- 4H-silicon carbide (P63mc), Li(i) defect, polytype 4H, defect charge +1, defect conc. 1E20/cm3, temp. 300 K, RTA, excl. free-carrier scattering: HSE06 (partly with r²SCAN force constants) + T-matrix and Boltzmann transport (remark: the same calculation in r2SCAN missed its lab check on dopants that give free carriers; the defect's scattering is probably a little low) phonon frequency at 50% thermal conductivity accumulation 4.3 THz, phonon MFP Λ at κ_cum/κL = 50% 1100 nm
- C (Fd-3m), N on C's site, charge +1, no free-carrier scattering, 1e20 defects/cm³, 300 K, relaxation-time approximation: r²SCAN + T-matrix and Boltzmann transport (remark: this method missed its lab check on dopants that give free carriers) phonon frequency at 50% thermal conductivity accumulation 12 THz, phonon MFP Λ at κ_cum/κL = 50% 620 nm